DFT results

SnPb2HgSeTe3 in Pm was studied in revPBE (remark: doubtful: it includes the strain energy of another functional's geometry), where its energy of mixing from Pb3HgSeTe3 and Sn3HgSeTe3 in the Amm2 structure equals 3.420 meV/atom.